First-principles data

compound; system; functional; remark; energy cost of removing a neutral SiF group with both fragment and surface held rigid [eV]
fluorine-terminated silicon (111) surface with one F on each topmost atom; recoil ejection of SiF from the surface, kick along the outward normal to the group SiF as a whole, which has 3 Si-Si bonds to the surface and whose Si lies 1.61 Å below the highest atom, 1.15 nm² cell at 0 K; DFT (r2SCAN); this method missed its lab check on differences between elements' cohesive energies; 6.08